Calculated properties

## BaSn₂Te₃ (space group P3̄m1), P3m1 order with 33% unlike pairs
WC results
remark: doubtful: it includes the strain energy of another functional's geometry
ΔHf: -0.73 eV per atom

## HfCr₃Al₂C₂ (space group P3m1)
r2SCAN+rVV10 results
ΔHf: -0.18 eV per atom

## ZrPtSi3 (space group P2/m)
PET-OMat-S (machine-learned potential) results
ΔHf: -0.63 eV per atom

## ZrScFe₇ (space group Cm)
r2SCAN results
ΔHf: -0.11 eV per atom

## Ti₂Pd₅Cu (space group I4/mmm)
GAM results
ΔHf: -0.38 eV per atom

## Rb₂TiClBr₅ (space group I4mm)
HSE06 results
ΔHf: -1.73 eV per atom

## W₂Rh₄CuNi (space group P4/nmm)
r2SCAN results
ΔHf: -0.17 eV per atom

## InGa₄N₂As₃ (space group Imm2)
PBEsol results
ΔHf: -0.15 eV per atom

## Na2CAs2 (space group I4/mmm)
PBEsol results
ΔHf: 0.29 eV per atom

## Mg2SnS4 (space group I-42m)
PBEsol results
ΔHf: -0.94 eV per atom

## Np₂Rh₂In (space group P4/mbm)
optPBE-vdW results
ΔHf: -0.35 eV per atom

## Rb₂PbSn₂Se₄ (space group C2/m)
PBEsol results
ΔHf: -0.71 eV per atom

## HfIrSn (space group Pnma)
HSE06 results
remark: doubtful: it includes the strain energy of another functional's geometry
ΔHf: -0.68 eV per atom

## Au₄Si (space group P4/nmm)
MACE-MPA-0 (machine-learned potential) results
ΔHf: 0.00 eV per atom

## Pt₅Ga₃ (space group Pbam)
BEEF-vdW results
ΔHf: -0.54 eV per atom

## Sc₂Pt₂Al (space group Immm)
LDA results
ΔHf: -1.15 eV per atom

## AlCu₅ (space group P2/m)
LDA results
remark: doubtful: it includes the strain energy of another functional's geometry
ΔHf: -0.09 eV per atom

## Ge₉Si₇ (space group P3m1)
LDA results
remark: doubtful: it includes the strain energy of another functional's geometry
ΔHf: 0.02 eV per atom

## CaAg₂Sn₂ (space group I4/mmm)
PBEsol results
ΔHf: -0.32 eV per atom

## IrCo₂CuGa₄ (space group R3̄m)
r2SCAN results
remark: doubtful: a missing or small moment may come from starting with too little spin, or none
ΔHf: -0.17 eV per atom

## In₄BiAs₂Sb (space group P4̄m2)
TM results
ΔHf: -0.03 eV per atom

## TiMnTe₄ (space group C2/m)
r2SCAN+rVV10 results
ΔHf: -0.60 eV per atom

## Ag₂CdSiS₃Te (space group Pc)
PBEsol results
ΔHf: -0.35 eV per atom

## Hf₂BiAs (space group R3̄m)
PBEsol results
ΔHf: -0.57 eV per atom